Simulation summary

BEEF-vdW run on full-Heusler Ni2HfSn (Fm-3m), compare: mixture finished: energy of formation ΔE_f at the BEEF-vdW level = -0.474 eV/atom, BEEF-vdW ensemble standard deviation of the formation energy = 0.088 eV/atom, spread in the energy relative to the mixture of competing phases = 72 meV atom⁻¹, fraction of the ensemble in which it is lower in energy than the mixture of competing phases = 41 %
BEEF-vdW run on CaYSi₂ (Amm2), compare: mixture finished: energy of formation ΔE_f at the BEEF-vdW level = -0.637 eV/atom, BEEF-vdW ensemble standard deviation of the formation energy = 0.097 eV/atom, spread in the energy relative to the mixture of competing phases = 13 meV atom⁻¹, fraction of the ensemble in which it is lower in energy than the mixture of competing phases = 0.00 %
BEEF-vdW run on strontium dialuminate (C2/c), compare: mixture finished: energy of formation ΔE_f at the BEEF-vdW level = -3.106 eV/atom, BEEF-vdW ensemble standard deviation of the formation energy = 0.368 eV/atom, spread in the energy relative to the mixture of competing phases = 19 meV atom⁻¹, fraction of the ensemble in which it is lower in energy than the mixture of competing phases = 77 %
BEEF-vdW run on Sc2Zr2N3 (C2/m), compare: mixture finished: energy of formation ΔE_f at the BEEF-vdW level = -1.535 eV/atom, BEEF-vdW ensemble standard deviation of the formation energy = 0.201 eV/atom, spread in the energy relative to the mixture of competing phases = 22 meV atom⁻¹, fraction of the ensemble in which it is lower in energy than the mixture of competing phases = 0.00 %
BEEF-vdW run on Mo2GaC MAX phase (P63/mmc), compare: mixture finished: energy of formation ΔE_f at the BEEF-vdW level = -0.102 eV/atom, BEEF-vdW ensemble standard deviation of the formation energy = 0.127 eV/atom, spread in the energy relative to the mixture of competing phases = 29 meV atom⁻¹, fraction of the ensemble in which it is lower in energy than the mixture of competing phases = 38 %
BEEF-vdW run on NiPd2Te2 (Ibam), compare: mixture finished: energy of formation ΔE_f at the BEEF-vdW level = -0.282 eV/atom, BEEF-vdW ensemble standard deviation of the formation energy = 0.116 eV/atom, spread in the energy relative to the mixture of competing phases = 45 meV atom⁻¹, fraction of the ensemble in which it is lower in energy than the mixture of competing phases = 50 %
BEEF-vdW run on L21 ScAu₂In, compare: mixture finished: energy of formation ΔE_f at the BEEF-vdW level = -0.586 eV/atom, BEEF-vdW ensemble standard deviation of the formation energy = 0.117 eV/atom, spread in the energy relative to the mixture of competing phases = 28 meV atom⁻¹, fraction of the ensemble in which it is lower in energy than the mixture of competing phases = 59 %
BEEF-vdW run on ScZr₆N₈ (Fm-3m), compare: mixture finished: energy of formation ΔE_f at the BEEF-vdW level = -1.612 eV/atom, BEEF-vdW ensemble standard deviation of the formation energy = 0.239 eV/atom, spread in the energy relative to the mixture of competing phases = 10 meV atom⁻¹, fraction of the ensemble in which it is lower in energy than the mixture of competing phases = 2 %
BEEF-vdW run on Sc₂AgSe (Cmcm), compare: mixture finished: energy of formation ΔE_f at the BEEF-vdW level = -0.860 eV/atom, BEEF-vdW ensemble standard deviation of the formation energy = 0.138 eV/atom, spread in the energy relative to the mixture of competing phases = 23 meV atom⁻¹, fraction of the ensemble in which it is lower in energy than the mixture of competing phases = 2 %
BEEF-vdW run on PrNiBi (F-43m), compare: mixture finished: energy of formation ΔE_f at the BEEF-vdW level = -0.621 eV/atom, BEEF-vdW ensemble standard deviation of the formation energy = 0.133 eV/atom, spread in the energy relative to the mixture of competing phases = 63 meV atom⁻¹, fraction of the ensemble in which it is lower in energy than the mixture of competing phases = 55 %
BEEF-vdW run on NiPdP (P-62m), compare: mixture finished: energy of formation ΔE_f at the BEEF-vdW level = -0.418 eV/atom, BEEF-vdW ensemble standard deviation of the formation energy = 0.135 eV/atom, spread in the energy relative to the mixture of competing phases = 53 meV atom⁻¹, fraction of the ensemble in which it is lower in energy than the mixture of competing phases = 29 %
BEEF-vdW run on Ba₂BiNbO₆ (R-3), compare: mixture finished: energy of formation ΔE_f at the BEEF-vdW level = -2.519 eV/atom, BEEF-vdW ensemble standard deviation of the formation energy = 0.266 eV/atom, spread in the energy relative to the mixture of competing phases = 28 meV atom⁻¹, fraction of the ensemble in which it is lower in energy than the mixture of competing phases = 24 %